Calculated properties

Compound; System; Method; Remark; Initial-state C 1s XPS shift produced by the defect at a single atomic site 1.4 Å from its center [eV]; Initial-state C 1s XPS shift produced by the defect at a single atomic site 1.5 Å from its center [eV]; Initial-state Si 2p XPS shift produced by the defect at a single atomic site 1.9 Å from its center [eV]; Initial-state Si 2p XPS shift produced by the defect at a single atomic site 2.2 Å from its center [eV]; Initial-state Si 2p XPS shift produced by the defect at a single atomic site 2.5 Å from its center [eV]; Initial-state C 1s XPS shift produced by the defect at a single atomic site 2.5 Å from its center [eV]
SiO2 on 4H-SiC(0001) and (000-1); "interstitial C (charge 0; 2.4 Å into the 4H-SiC from the interface at the C face (000-1) of 4H-SiC; nearest its centre are C at 0.0 Å, C at 1.4 Å and C at 1.5 Å) in a stack"; PBEsol on HSE06 geometries; "atoms' shifts narrowly missed their lab check; one small model of the interface"; 0.56; -1.22; 0.12; 0.58; -0.06; -0.34